Task: estimate the rev-vdW-DF2 result for hydrogen loss from adsorbed SiHBr₃ (SiHBr₃* → SiBr₃* + H*) on the Mo/Si-terminated (110) slab of tetragonal MoSi₂ (remark: not checked against measurements).
Answer: surface reaction energy ΔE, each adsorbate in its own cell -0.02 eV